## BaAs2S4 (#14)
r2SCAN+rVV10 results
mh* (⊥ bc plane): 0.94 m0
hole effective mass along the b axis: 0.99 m0
m*h,∥c: 3.4 m0

## Hf2RhPd5 (#55)
r2SCAN meta-GGA results
ρλ product along the least favorable axis: 21.3 ×10⁻¹⁶ Ω m²

## Tb2TeS2 (Immm)
r2SCAN+rVV10 results
volume: 30.1 Å³ per atom

## C6H10Cl2N2 (#15)
r2SCAN+rVV10 results
ΔHf: -0.29 eV atom⁻¹

## Y2Pd2Pt4B (#139)
r2SCAN meta-GGA results
unscreened Drude plasma frequency ħω_p: 3.37 eV
smallest principal value of unscreened ħω_p: 3.17 eV
lowest volume plasmon energy Ep: 12.27 eV
solar absorptivity of the opaque material: 45 %
daylight transmittance of a 10 nm film: 18 %
hyperbolic bandwidth: 0.00 eV

## Sr2CuGe2 (#12)
r2SCAN meta-GGA results
interband ε2 at 3 eV: 10
interband ε2 at 5 eV: 6.1

## RbV3Cl12 (#147)
r2SCAN+U+rVV10 results
electric field gradient Vzz at Rb: 0.46 ×10²¹ V/m²
η of the EFG at Rb: 0.00
Rb quadrupolar coupling constant CQ (absolute value): 1.50 MHz
highest pure quadrupole resonance frequency of rubidium: 0.748 MHz
electric field gradient Vzz at V: -3.76 ×10²¹ V/m²
η of the EFG at V: 0.55

## Fe2NiPt3 (#123)
r2SCAN meta-GGA results
free-carrier plasma frequency: 6.53 eV
rms electron group velocity at EF: 4.84 ×10⁵ m/s
interconnect figure of merit ρλ: 7.40 ×10⁻¹⁶ Ω m²
minimum plasma frequency: 5.63 eV
largest principal plasma frequency: 6.94 eV
best-axis ρλ: 6.01 ×10⁻¹⁶ Ω m²

## Na4Li2SnO5 (#107)
r2SCAN with spin–orbit coupling results
spin-splitting energy ΔE (VB): 0.00 meV
conduction-electron spin splitting: 0.00 meV

## Fr2RbCuF6 (#225)
r2SCAN meta-GGA results
electric field gradient Vzz at F: 12.1 ×10²¹ V/m²
η of the EFG at F: 0.00

## CaTa6Sn6 (#191)
r2SCAN meta-GGA results
density of states at the Fermi level: 0.38 per eV per atom

## Ba2MnSe2F2 (#115)
HSE06 hybrid DFT results
calculated bandgap: 3.21 eV

## Ba3Si4As6 (#11)
r2SCAN+rVV10 results
occupied As 4p band centre relative to the VBM: -2.47 eV

## K2UBr4F2 (#12)
r2SCAN+U shifted to the HSE06 gap results
static refractive index n(0): 1.70
electronic contribution to the dielectric constant: 2.89
index of refraction at 589 nm: 1.73
Δn(λ → ∞): 0.111
double refraction for 589 nm light: 0.125
Vd: 35

## MgPtZn2 (#139)
r2SCAN meta-GGA results
Pt-5d N(EF) per eV per Pt atom: 0.13
Zn-3d N(EF) per eV per Zn atom: 0.005

## NaCdCl3 (#148)
r2SCAN+rVV10 results
per-atom electron population of the occupied Cd(4d) states: 10
occupied Cd 4d band centre relative to the VBM: -6.22 eV
per-atom electron population of the occupied Cl(3p) states: 5.7
occupied Cl 3p band centre relative to the VBM: -1.12 eV